Simulation summary

Within TASK on r²SCAN+rVV10 geometries, the short-circuited Mo(110)/Pca2_1-HfO2(001)/Mo(110) heterostructure (8 cation planes thick, bcc Mo strained to fit the film, abrupt single-domain model, polarization counted from cubic fluorite, with 1/2 H added for each outermost cation at its top interface, polarized away from the top interface) (remark: not checked against measurements) is found to have an out-of-plane electric field Ez inside the film (negative if antiparallel to P) of 3.3 MV/cm. the short-circuited Mo(110)/Pca2_1-Hf0.5Zr0.5O2(001)/Mo(110) heterostructure (thickness: 8 cation planes, alloy: ordered, electrodes: bcc Mo strained to the film, model: abrupt, single-domain, P reference: cubic fluorite, top interface: 100% Sc on the outermost cation sites and 1/2 O removed per site, P direction: bottom to top) was studied in r²SCAN+rVV10 (remark: not checked against measurements; the film became distorted at an interface), where its out-of-plane electric field Ez inside the film (negative if antiparallel to P) equals -4.0 MV/cm. a shorted capacitor of tetragonal (P4mm) PbTiO3 (001) between RuO2-ended SrRuO3(001) electrodes (17 cation planes thick, ending in PbO, cubic perovskite SrRuO3 strained to fit the film, abrupt single-domain model, with Ca in place of all the outermost cations at its top interface, polarized toward the top interface) was studied in r²SCAN+rVV10 (remark: not checked against measurements; sensitive to spin; a band edge is near the Fermi level in r2SCAN+rVV10, so carriers may spill into the film), where its out-of-plane electric field Ez inside the film (negative if antiparallel to P) equals -4.0 MV/cm. Within RPBE on r²SCAN+rVV10 geometries, the short-circuited Ru/wz-Al0.67Sc0.33N/Ru heterostructure with all layers (0001)-oriented (8 cation planes thick, ordered alloy with zigzag chains of the rarer cation, hcp Ru strained to fit the film, abrupt single-domain model, with 1/3 N added for each outermost cation at its top interface, polarized toward the top interface) (remark: not checked against measurements) is found to have an out-of-plane electric field Ez inside the film (negative if antiparallel to P) of 2.8 MV/cm.